Simulation summary

According to LAK on r2SCAN geometries, an O atom (bonded to 2 Ga and 2 Zn; 3.14 Å from the defect) at an O vacancy (charge 0; the missing O was bonded to 1 In and 3 Ga; nearest metals Ga at 1.8 Å, Ga at 2.3 Å, Ga at 2.3 Å, In at 2.4 Å and Ga at 3.6 Å) in amorphous InGaZnO4 (remark: such values missed their lab check; a learned potential made the glass; it may ionize in a larger cell) has a nuclear quadrupole coupling constant C_Q of ¹⁷O of -4.09 MHz.